DFT results

crystal  theory  r(C···Si) of the scissile bond in the transition structure [angstrom]  imaginary frequency of the transition state (magnitude, rigid slab) [1/cm]  net Bader charge of the adsorbate at the transition state [e]  E_ZPE(TS) − E_ZPE(IS) [eV]
the reaction SiH2CH2CHCH2* → CH2CHCH2* + SiH2* on Ni-terminated δ-Ni2Si(100) (axes b < a < c)  rev-vdW-DF2  3.33  100  -0.23  -0.05
the reaction SiH(CH3)2* → SiHCH3* + CH3* on W(110)  rev-vdW-DF2  2.37  279  -0.50  -0.04
decomposition of surface-bound SiI2CH3 to surface-bound CH3 and SiI2 on silicon-terminated Mo3Si(110)  rev-vdW-DF2  2.35  234  -0.52  -0.04
SiH(CH3)2* fragmentation step giving SiHCH3* + CH3* on an Cu(111) slab  rev-vdW-DF2  2.80  117  0.00  -0.05
Si(CH3)(OH)* fragmentation step giving CH3* + SiOH* on an Ru(0001) slab  rev-vdW-DF2  2.31  158  0.36  -0.04
reaction cyclo[C(CH3)(SiCl2)CHCHCHCH]* → (MeCp)* + SiCl2* on Si-terminated ZrSi2(021) (axes c < a < b)  rev-vdW-DF2  2.33  118  -0.82  -0.02
the reaction SiH2CH3* → CH3* + SiH2* on Si-terminated TaSi2(10-12)  rev-vdW-DF2  2.16  179  -0.28  0.00
decomposition of surface-bound SiH3CH3 to surface-bound CH3 and SiH3 on silicon-terminated NiSi2(111)  rev-vdW-DF2  2.27  525  -0.08  -0.05